First-principles data

Compound & Symmetry & Case & Theory & Remark & Result \\
\hline
zircon-type ZrSiO$_{4}$ & - & hydrogen at an interstitial site, charge -1, atom: Si with 1 H at 1.61 Å and 4 O at 1.66 to 1.71 Å, 1.6 Å from the defect & r2SCAN & - & net Bader charge on Si in the ground state 3.15 e; Bader charge difference Δq of Si (defective minus pristine crystal) -0.04 e \\
bare CoSi2(111), ending in a Si-Co-Si trilayer & - & surface Si atom (bonded to 3 Co and 3 Si, and to Cl of the adsorbate; level with the adsorbate-free surface's top heavy atom; one of 2 alike) beside reacted BCl3 (split into BCl2 (on Co and Si) and Cl (on Co and Si)), coverage 0.91 per nm² & r2SCAN on r2SCAN+rVV10 geometries & other products may be lower & Si Bader charge (ground state) 0.74 e; QTAIM charge of Si in the presence of the core hole, including the hole's charge -0.16 e; initial-state Si 2p3/2 CLS range over like atoms (max − min) 0.18 eV \\
bare Si(100) p(2×2) surface with tilted dimers & - & surface Si atom (bonded to 3 Si, and to N of the adsorbate; 0.4 Å below the adsorbate-free surface's top heavy atom) beside intact adsorbed HNMe2, surface concentration Γ = 0.85 nm⁻² & r2SCAN on r2SCAN+rVV10 geometries & - & Si Bader charge (ground state) 0.25 e; QTAIM charge of Si in the presence of the core hole, including the hole's charge -0.57 e \\
Ge & - & phosphorus–silicon defect pair (P$_{\mathrm{Ge}}$–Si$_{\mathrm{Ge}}$), at the measured lattice, charge +1, atom: Si with 1 P at 2.35 Å and 3 Ge at 2.42 Å, part of the defect & r2SCAN & - & net Bader charge on Si in the ground state 0.59 e \\
pristine NiSi(010) in the Pnma setting with b as the smallest lattice parameter & - & surface Si atom (bonded to 4 Ni and Si, and to C of the adsorbate; 0.2 Å above the adsorbate-free surface's top heavy atom) beside reacted AlMeCl2 (split into AlCl2 (on Ni and Si) and CH3 (on Si)), surface concentration Γ = 0.89 nm⁻² & r2SCAN on r2SCAN+rVV10 geometries & the thin slab distorts; the surface is metastable, as it has a lower form; other products may be lower & Si Bader charge (ground state) 0.99 e; QTAIM charge of Si in the presence of the core hole, including the hole's charge 0.06 e \\
α-quartz SiO2 & P3221 & C on O's site next to Ge on Si's site, charge -2, atom: Si with 3 O at 1.63 to 1.65 Å and 1 C at 1.79 Å, part of the defect & r2SCAN & - & net Bader charge on Si in the ground state 3.15 e; Bader charge difference Δq of Si (defective minus pristine crystal) -0.11 e \\
β-Si$_{3}$N$_{4}$ & - & substitutional carbon on the silicon site, charge -2, atom: Si with 4 N at 1.72 to 1.90 Å and 1 C at 1.94 Å, 1.9 Å from the defect & r2SCAN & - & net Bader charge on Si in the ground state 3.06 e; Bader charge difference Δq of Si (defective minus pristine crystal) -0.02 e \\
4H-SiC & - & fluorine–vacancy defect pair (F$_{\mathrm{C}}$–Va$_{\mathrm{Si}}$), 4H polytype, charge -1, on the Si site with 4 C at 1.88 to 1.89 Å and the C site with 4 Si at 1.88 to 1.90 Å, atom: Si with 3 C at 1.83 to 1.84 Å and 1 F at 1.91 Å, 1.9 Å from the defect & r2SCAN & - & net Bader charge on Si in the ground state 2.77 e; Bader charge difference Δq of Si (defective minus pristine crystal) 0.03 e \\
bare Co(0001) slab & - & Si atom (bonded to N and 3 C) of intact adsorbed SiMe3(NMe2), surface concentration Γ = 1.19 nm⁻² & r2SCAN on r2SCAN+rVV10 geometries & the hole is probably overscreened in this small cell & QTAIM charge of Si in the presence of the core hole, including the hole's charge 2.06 e; adsorbate's uptake of Bader electrons in response to core ionisation (overstates the charge transfer) 0.38 \\
clean (001)-oriented C54 TiSi$_{2}$ surface & - & surface Si atom (bonded to Si and 4 Ti, and to P of the adsorbate; 0.1 Å above the adsorbate-free surface's top heavy atom) beside reacted PH3 (split into PH2 (on Si and Ti) and H (on Si and Ti)), surface concentration Γ = 0.64 nm⁻² & r2SCAN on r2SCAN+rVV10 geometries & the thin slab distorts; the surface is metastable, as it has a lower form; other products may be lower & Si Bader charge (ground state) -0.06 e; QTAIM charge of Si in the presence of the core hole, including the hole's charge -0.77 e \\
AlN(0001), with NH2 on three in four of the top Al atoms and NH3 on the rest & - & Si atom (in Cl3Si; bonded to 3 Cl, and to N of the surface) of reacted SiCl4 (split into Cl3H2NSi (with NH2 from the slab, with no bond to the surface) and Cl (on Al)), coverage 1.00 per nm² & r2SCAN on r2SCAN+rVV10 geometries & the slab has an unscreened polarization field; other products may be lower & Si Bader charge (ground state) 2.96 e; QTAIM charge of Si in the presence of the core hole, including the hole's charge 2.56 e; adsorbate's uptake of Bader electrons in response to core ionisation (overstates the charge transfer) 0.32 \\
clean α-Al$_{2}$O$_{3}$(0001) & - & Si atom (bonded to 4 F, and to O of the surface) of intact adsorbed SiF4, surface concentration Γ = 0.73 nm⁻² & r2SCAN on r2SCAN+rVV10 geometries & partly dissociated, with a bond stretched by over 18%; a bond of the surface opens & Si Bader charge (ground state) 3.27 e; QTAIM charge of Si in the presence of the core hole, including the hole's charge 3.51 e; adsorbate's uptake of Bader electrons in response to core ionisation (overstates the charge transfer) 0.30 \\
Ti$_{2}$AlC & P6$_{3}$/mmc & substitutional silicon on the carbon site & r2SCAN & - & Bader charge on Si -1.47 e; atomic magnetic moment of silicon 0.0 Bohr magnetons; Ω$_{rel}$ 14.9 Å3; nearest Si–Ti separation 2.31 Å \\
bare Mo(110) & - & Si atom (in Cl3Si; bonded to 3 Cl, and to 2 Mo of the surface) of the adsorbed product of the step SiCl4 → SiCl3* + Cl*, coverage 0.89 per nm² & r2SCAN on r2SCAN+rVV10 geometries & the product may have lower forms & Si Bader charge (ground state) 1.46 e; QTAIM charge of Si in the presence of the core hole, including the hole's charge 0.75 e; adsorbate's uptake of Bader electrons in response to core ionisation (overstates the charge transfer) 1.11 \\
HfO$_{2}$($\bar{1}$11) (monoclinic, hydroxylated, 2.3 terminal OH nm⁻² + 2.3 bridging OH nm⁻²) & - & Si atom (bonded to 2 H and Si, and to O of the surface) of intact adsorbed Si2H6, surface concentration Γ = 0.76 nm⁻² & r2SCAN on r2SCAN+rVV10 geometries & - & Si Bader charge (ground state) 2.07 e; QTAIM charge of Si in the presence of the core hole, including the hole's charge 1.21 e; adsorbate's uptake of Bader electrons in response to core ionisation (overstates the charge transfer) 0.59 \\
amorphous InGaZnO$_{4}$ bearing 6.9 OH groups per square nanometer & - & Si atom (in Cl5Si2; bonded to 3 Cl and Si) of reacted Si2Cl6 (split into Cl5Si2 (on O) and Cl (on Ga)), surface concentration Γ = 0.86 nm⁻² & r2SCAN on r2SCAN+rVV10 geometries & one small patch, and a learned potential made the glass; the surface is metastable, as it has a lower form; other products may be lower & Si Bader charge (ground state) 2.10 e; QTAIM charge of Si in the presence of the core hole, including the hole's charge 1.39 e; adsorbate's uptake of Bader electrons in response to core ionisation (overstates the charge transfer) 0.15 \\
Ir(111)-(2×2)-O (θ = 1/4, fcc sites) & - & Si atom (in H4NSi3; bonded to H and N, and to 2 Ir of the surface) of reacted trisilylamine (split into H4NSi3 (on Ir and O) and 5 × H (on Ir)), surface concentration Γ = 0.98 nm⁻² & r2SCAN on r2SCAN+rVV10 geometries & other products may be lower & Si Bader charge (ground state) 2.42 e; QTAIM charge of Si in the presence of the core hole, including the hole's charge 1.31 e; adsorbate's uptake of Bader electrons in response to core ionisation (overstates the charge transfer) 1.71 \\
NiAl & Pm$\bar{3}$m & substitutional silicon on the aluminum site & r2SCAN & - & Bader charge on Si 0.16 e; atomic magnetic moment of silicon 0.0 Bohr magnetons; Ω$_{rel}$ -2.1 Å3; nearest Si–Ni separation 2.40 Å; nearest Si–Al separation 2.89 Å \\
Si on Ti's site in amorphous TiN & - & mean over sites & r2SCAN & a learned potential made the glass & Bader charge of Si 2.57 e; Bader region volume of the Si atom 6.0 Å3; on-site magnetic moment of Si 0.0 Bohr magnetons; d$_{min}$(Si–X), X = any neighbouring atom 1.77 Å \\
bare, unpassivated (110) RuAl & - & Si atom (bonded to 3 H and N) of intact adsorbed SiH3(NiPr2), surface concentration Γ = 1.00 nm⁻² & r2SCAN on r2SCAN+rVV10 geometries & at best metastable, as a reacted form is lower; the hole is probably overscreened in this small cell; a charge-transfer final state, so the main line may lie higher & QTAIM charge of Si in the presence of the core hole, including the hole's charge 2.03 e; adsorbate's uptake of Bader electrons in response to core ionisation (overstates the charge transfer) 0.41 \\
gaseous silane (SiH4) & - & Si atom (bonded to 4 H), molecule in vacuo & r2SCAN on r2SCAN+rVV10 geometries & - & Si Bader charge (ground state) 2.60 e; QTAIM charge of Si in the presence of the core hole, including the hole's charge 1.66 e \\
TiN & Fm$\bar{3}$m & vacancy-mediated silicon diffusion, substitutional on the N site, paired with V_N & r2SCAN & - & Bader charge of Si in the lowest-energy configuration -1.31 e; local magnetic moment on Si in the most stable configuration 0.0 Bohr magnetons; ground-state relaxation volume 12.5 Å3; shortest Si-Ti distance in the lowest-energy state 2.26 Å \\